Computed values

| Formula | Symmetry | Method | Result |
|---|---|---|---|
| Zn11Mn6Fe6O32 | No. 166 | r²SCAN+U | maximum magnetic moment on an individual atom 3.96 μB; volume magnetization μ0M 0.00 T; energy of the lowest non-ferromagnetic order relative to the ferromagnetic state -10 meV per magnetic atom |
| BiInSe3 | No. 160 | r²SCAN+rVV10 | ΔEf -0.5 eV/atom |
| CsZr4Ga2Sb2 | No. 65 | DFT (r2SCAN) | net magnetic moment μ 0.0 μB per atom |
| K3TaSe4 | No. 40 | r²SCAN+rVV10 | crystallographic density Dx 3.73 g/cm^3; formation energy with respect to competing phases 48 meV per atom; cohesive energy (E_coh) 3.99 eV/atom |